Simulation summary

Task: estimate the RPBE-D3//r2SCAN+rVV10 result for GeH₄ precursor or reactant on an unpassivated β-Si₃N₄(0001) surface (coverage 0.67 × 10¹⁴ cm⁻², molecular state) (remark: not checked against measurements; the surface is metastable, as it has a lower form; at best metastable, as a reacted form is lower in r2SCAN+rVV10).
Answer: adsorption energy (negative if bound) -0.87 eV